[RPBE ΔSCF on r²SCAN+rVV10 geometries] bare Cu(111) slab, surface Cu atom (bonded to 9 Cu, and to Ge of the adsorbate; level with the adsorbate-free surface's top heavy atom) beside reacted Ge2H6 (split into Ge2H5 (on Cu) and H (on Cu)), θ = 1.14 nm⁻² (remark: its lab check passed, but had no case like this; other products may be lower): binding energy of the Cu 2p3/2 photoemission line (zero at the Fermi level, calibrated using one measured line) = 932.76 eV, EB(Cu 2p3/2) − EB(substrate Cu 2p3/2) = -0.05 eV